Within rVV10, trigonal HgGeS (P3m1) is found to have a bulk modulus of 24 GPa.